Computed values

baddeleyite-type HfO₂, Mo_Hf, μ_tot(q = -3) = 1 μB, μ_tot(q = -4) = 0 μB, q = -3 in a metastable atomic configuration by hybrid DFT (HSE06) (remark: one charge is never the lowest (negative U)) => mass-weighted displacement ΔQ between charge states -3 and -4 2.82 amu^½ Å, maximum atomic displacement between charge states -3 and -4 0.22 Å
quartz (SiO₂) (P3₂21, No. 154), Oᵢ, net magnetization 0 μB (q = 0), 1 μB (q = -1) by HISS => mass-weighted displacement ΔQ between charge states 0 and -1 5.86 amu^½ Å, maximum atomic displacement between charge states 0 and -1 0.62 Å